Calculated properties

Task: estimate the PBEsol, harmonic result for TiW2NiB3 (space group Cmcm).
Answer: lowest Γ-point optical phonon frequency (PBEsol, negative if imaginary) 111 cm^-1, highest Γ-point phonon frequency without LO-TO splitting (PBEsol) 706 cm^-1, minimum phonon wavenumber over wave vectors that double the unit cell (DFT-PBEsol, negative when imaginary) 64 cm^-1, PBEsol frequency of the most unstable phonon mode (negative, or 0 if no mode is unstable) 0 cm^-1, upper edge of the PBEsol phonon spectrum 707 cm^-1 and PBEsol mean phonon frequency ⟨ω⟩ 374 cm^-1